Within DFT (r2SCAN), an O vacancy with added F near the interface of amorphous SiO2 on amorphous InGaZnO4 (2.2 Å into the amorphous InGaZnO4 from interface 2) (remark: one site in one model; the defect moves or rebonds away from this site; an unsure charge correction; a lower structure may be missing; not checked against measurements) is found to have a reaction energy of passivation with F2 as the atomic reservoir, E_F at midgap of amorphous InGaZnO4 (negative if exothermic) of -3.47 eV and a defect passivation energy using HF precursor, 1/2 H2 released, mid-gap Fermi level of amorphous InGaZnO4 (negative = energy released) of -0.65 eV.